Ba3CrO6 in Cmc2_1 / HSE06 / high-frequency dielectric constant 3.35 / index of refraction (n) 1.83 / double refraction 0.133 / sub-bandgap reflectance 0.086 / electronic part of the polarisability (αel) 21.2 Å³ per formula unit
Zr(O2)(SO4) in Pnma / HSE06 / high-frequency dielectric constant 2.81 / index of refraction (n) 1.68 / double refraction 0.074 / sub-bandgap reflectance 0.064 / electronic part of the polarisability (αel) 9.97 Å³ per formula unit
delafossite AgCrO2 in R-3m / r2SCAN+U and HSE06 / high-frequency dielectric constant 5.93 / phonon contribution to the static permittivity 3.32 / index of refraction (n) 2.44 / double refraction 0.110 / sub-bandgap reflectance 0.175 / electronic part of the polarisability (αel) 7.14 Å³ per formula unit
FeCO3 in C2/c / r2SCAN+U and HSE06 / high-frequency dielectric constant 3.19 / phonon contribution to the static permittivity 4.45 / index of refraction (n) 1.79 / double refraction 0.232 / sub-bandgap reflectance 0.080 / electronic part of the polarisability (αel) 4.94 Å³ per formula unit; vs expt.: FeCO3 (calcite type, R-3c): refractive index = 1.789 (geometric mean of ordinary (twice) and extraordinary indices); FeCO3 (siderite, R-3c): size of the birefringence = 0.239 (at 589 nm)
InNbO4 in Cmmm / r²SCAN (remark: has imaginary modes) / high-frequency dielectric constant 5.01 / index of refraction (n) 2.24 / double refraction 0.380 / sub-bandgap reflectance 0.146 / electronic part of the polarisability (αel) 10.1 Å³ per formula unit / frequency of the highest polar LO mode 823 cm-1
Ti3RuO8 in Immm / PBEsol+U (remark: has imaginary modes) / high-frequency dielectric constant 8.98 / index of refraction (n) 3.00 / double refraction 0.207 / sub-bandgap reflectance 0.250 / electronic part of the polarisability (αel) 21.7 Å³ per formula unit / frequency of the highest polar LO mode 767 cm-1
AgPdRhF6 in P4_2nm / r2SCAN and HSE06 (remark: has imaginary modes) / high-frequency dielectric constant 3.37 / index of refraction (n) 1.84 / double refraction 0.035 / sub-bandgap reflectance 0.087 / electronic part of the polarisability (αel) 13.4 Å³ per formula unit / frequency of the highest polar LO mode 537 cm-1
Mg2ZnCrN4 in I-42m / r²SCAN / high-frequency dielectric constant 6.44 / phonon contribution to the static permittivity 7.51 / index of refraction (n) 2.54 / double refraction 0.329 / sub-bandgap reflectance 0.189 / electronic part of the polarisability (αel) 14.4 Å³ per formula unit